We ran HSE06 on YRuGa₅ in P4/mmm, tetragonal and found that its bulk modulus B is 96 GPa.
When TiTa₂NbC₂ in Pm, monoclinic is calculated with MACE-MPA-0 (machine-learned potential) (remark: doubtful: the cell is unstable against strain in DFT), the bulk modulus B is 226 GPa.
When ZnInGaS₃Te in P1, triclinic is calculated with PBEsol, the bulk modulus B is 40 GPa.
We ran PBEsol on SrZn₃Ga in I4mm, tetragonal and found that its bulk modulus B is 59 GPa.
We ran PET-MAD-S 1.6 (machine-learned potential) on SrZn₂InGa in I4mm, tetragonal and found that its bulk modulus B is 53 GPa.
When Co4CuAgAl2 in Cmmm is calculated with MACE-MPA-0 (machine-learned potential), the bulk modulus B is 149 GPa.
When ordered Sn₀.₅Ge₀.₂₅Si₀.₂₅ in C2, monoclinic is calculated with PBEsol, the bulk modulus B is 57 GPa.
When TaZnGe₂ in P4/mmm, tetragonal is calculated with PBEsol, the bulk modulus B is 131 GPa.
When KLaO₂ in P6₃/mmc, hexagonal is calculated with optPBE-vdW, the bulk modulus B is 67 GPa.
We ran PBEsol on ordered Mo₁.₅W₀.₅IrNi in Fmm2, orthorhombic and found that its bulk modulus B is 305 GPa.
We ran r2SCAN on Ta₃Pt in Pm3̄n, cubic and found that its bulk modulus B is 241 GPa.
When CaAg₃Ga₂ in Cmmm, orthorhombic is calculated with PBEsol, the bulk modulus B is 80 GPa.
We ran PBEsol on Zr4InAl in P-6m2 and found that its bulk modulus B is 109 GPa.
When MoGeSi in I4mm, tetragonal is calculated with MACE-MPA-0 (machine-learned potential), the bulk modulus B is 189 GPa.
We ran PBEsol on Sc2TiSnN in P4/mmm and found that its bulk modulus B is 130 GPa.
We ran HSE06 on CoZn₂ in P3̄m1, trigonal and found that its bulk modulus B is 90 GPa.
We ran PBEsol on InAsO3 in R3m and found that its bulk modulus B is 83 GPa.
We ran PBEsol on Ga₃PNSb in Cm, monoclinic and found that its bulk modulus B is 74 GPa.
We ran PET-OMat-S (machine-learned potential) on Y₃SbTe₂ in P3̄m1, trigonal and found that its bulk modulus B is 60 GPa.
We ran PBEsol on Zn₂La₂CuAgP₄ in Cm, monoclinic and found that its bulk modulus B is 91 GPa.
We ran SevenNet-l3i5 (machine-learned potential) on Sr₃GaO in Pm3̄m, cubic and found that its bulk modulus B is 34 GPa.
When Mg₂LaPt₂ in I4/mmm, tetragonal is calculated with PET-OMat-S (machine-learned potential), the bulk modulus B is 83 GPa.
When ordered Ba₀.₅Ca₀.₅As in P6̄m2, hexagonal is calculated with optB88-vdW, the bulk modulus B is 41 GPa.
We ran PET-OMat-S (machine-learned potential) on ZrV₃C₄ in Pmm2, orthorhombic (remark: doubtful: it relaxed to a cell whose proportions differ from the given one's by over 8%) and found that its bulk modulus B is 151 GPa.
We ran PET-MAD-S 1.6 (machine-learned potential) on CuGa₂AsSe₂ in I4̄m2, tetragonal and found that its bulk modulus B is 63 GPa.
When Rb₂ZnO₂ in I4/mmm, tetragonal is calculated with SevenNet-0 (machine-learned potential), the bulk modulus B is 21 GPa.
When Sr2Co3Ge in R-3m is calculated with MACE-MPA-0 (machine-learned potential), the bulk modulus B is 73 GPa.
When GaSBr in Pmn2₁, orthorhombic is calculated with BEEF-vdW, the bulk modulus B is 15 GPa.
We ran PBE0-1/3+SOC on Li₃H₂F in Immm, orthorhombic and found that its bulk modulus B is 48 GPa.
We ran HSE06 on Mg3ZnSTe3 in R3m and found that its bulk modulus B is 44 GPa.
When MgZr₂Rh in P4mm, tetragonal is calculated with PBEsol, the bulk modulus B is 99 GPa.
We ran PBEsol on RbKPdBrCl₃ in Pm, monoclinic and found that its bulk modulus B is 13 GPa.